[WC] ordered Mg0.5Cd0.5SiS3 (space group No. 146) (remark: doubtful: it includes the strain energy of another functional's geometry): formation energy referenced to the R-3 phases of MgSiS3 and CdSiS3 = 2.502 meV atom⁻¹